First-principles data

[r²SCAN+rVV10] FeAg24P7Te32 in P1 (remark: the magnetic order is undecided): net magnetization = 0.05 μ_B/atom